DFT results

Task: estimate the r2SCAN result for MgCaS₂ in Pmmn.
Answer: density 2.62 g/cm^3, signed distance to the hull of all other phases (positive above) 35 meV per atom and E_coh 4.46 eV atom⁻¹

Q: What does r2SCAN give for VAlZn₂N₄ in Pc?
A: The mean atomic volume is 11.2 Å3/atom.